First-principles data

Task: estimate the HSE06 hybrid DFT result for Al2O3/Al0.25Ga0.75N(0001) with Ga_Al near the interface (4.8 Å from the Ga-face Al0.25Ga0.75N (0001) interface (interface 1) into the amorphous Al2O3, bonded to 4 O) (remark: one site in one model; one charge is only metastable; the glass itself may hold the carrier; this method missed its lab check; includes rebonding).
Answer: vertical transition level relative to the valence band maximum of Al0.25Ga0.75N, q = -1 → 0 1.85 eV, Franck-Condon relaxation energy in charge state 0 after the vertical transition from -1 2.34 eV and ΔQ (0/-1) 5.1 amu^½ Å

Q: What does HSE06 hybrid DFT give for a gallium vacancy near the interface of SiO2 with the two polar faces of Al0.25Ga0.75N (interface 1 (SiO2 against metal-polar (0001) Al0.25Ga0.75N), 3.2 Å into Al0.25Ga0.75N, bonded to 4 N) (remark: one site in one model; this method missed its lab check)?
A: The vertical transition level relative to the valence band maximum of Al0.25Ga0.75N, q = 0 → -1 is 2.16 eV, the Franck-Condon relaxation energy in charge state -1 after the vertical transition from 0 is 0.59 eV, the vertical transition level relative to the valence band maximum of Al0.25Ga0.75N, q = -1 → 0 is 0.98 eV, the Franck-Condon relaxation energy in charge state 0 after the vertical transition from -1 is 0.58 eV and the ΔQ (0/-1) is 2.1 amu^½ Å.